Simulation summary

r2SCAN meta-GGA gives Zr₈C₄N (space group R-3m) an enthalpy of formation of -1.04 eV atom⁻¹.
HSE06 hybrid DFT gives Co₂Pd₃Ni₄ (space group C2/m) (remark: doubtful: it includes the strain energy of another functional's geometry) an enthalpy of formation of -0.17 eV atom⁻¹.
DFT-LDA predicts that CaPtGeSi₂ (space group I4mm) (remark: doubtful: it includes the strain energy of another functional's geometry) has an enthalpy of formation of -0.67 eV atom⁻¹.
SevenNet-l3i5 (machine-learned potential) predicts that In₃Ga₄Ge₂ (space group P-62m) has an enthalpy of formation of 0.07 eV atom⁻¹.
MS2 predicts that AgHgSCl (space group Pmma) (remark: doubtful: it includes the strain energy of another functional's geometry) has an enthalpy of formation of -0.32 eV atom⁻¹.
SevenNet-0 (machine-learned potential) gives SrCoSi (space group P4/nmm) (remark: doubtful: it relaxed to a cell whose proportions differ from the given one's by over 8%) an enthalpy of formation of -0.47 eV atom⁻¹.
r2SCAN+D3(BJ) gives Ga8Sb7P (space group P3m1) (remark: doubtful: it includes the strain energy of another functional's geometry) an enthalpy of formation of -0.21 eV atom⁻¹.
HSE06 hybrid DFT predicts that Fe2NiGa (space group P4/mmm) (remark: doubtful) has an enthalpy of formation of -0.24 eV atom⁻¹.